hybrid DFT (HSE06) predicts that IrAsTe(010) surface (Pca2_1) (12.3 Å film) has a surface energy σ of 0.98 J m-2.
DFT (PBEsol) predicts that the (100) surface of NbNi2Al5 (I4/mmm) (7.9 Å film) has a surface energy σ of 1.89 J m-2.
DFT (r2SCAN) gives the (100) surface of TaTi2Si3 (P2/m) (11.2 Å film) a surface energy σ of 1.79 J m-2.
PET-MAD-S 1.6+D3(BJ) (machine-learned potential) predicts that the (010) surface of MgCd3S2Te2 (Cm) (4.3 Å film) has a surface energy σ of 0.41 J m-2.
BEEF-vdW predicts that TlCo2Se2(101) surface (I4/mmm) (10.9 Å film) (remark: doubtful: it includes the strain energy of another functional's geometry) has a surface energy σ of 0.61 J m-2.
hybrid DFT (HSE06) predicts that PtNbSi(001) surface (Pnma) (11.0 Å film) (remark: doubtful: it includes the strain energy of another functional's geometry) has a surface energy σ of 2.45 J m-2.
DFT (r2SCAN) predicts that ordered AlP0.2Sb0.8(100) surface (I-4) (19.0 Å film) (remark: doubtful: it includes the strain energy of another functional's geometry) has a surface energy σ of 1.15 J m-2.
BEEF-vdW gives Ti3PN(110) surface (Cmcm) (12.1 Å film) (remark: doubtful: it includes the strain energy of another functional's geometry) a surface energy σ of 2.31 J m-2.
vdW-DF-C09 predicts that Ag4Au(10-11) surface (R-3m) (7.4 Å film) (remark: doubtful: it includes the strain energy of another functional's geometry) has a surface energy σ of 1.53 J m-2.
SevenNet-0 (machine-learned potential) gives Fe3Si(0001) surface (P6_3/mmc) (4.1 Å film) a surface energy σ of 1.76 J m-2.
DFT (r2SCAN) gives Mg4Sr(101) surface (I4/m) (12.8 Å film) a surface energy σ of 0.79 J m-2.
hybrid DFT (HSE06) gives Mg2C3(010) surface (C2/m) (14.0 Å film) a surface energy σ of 0.73 J m-2.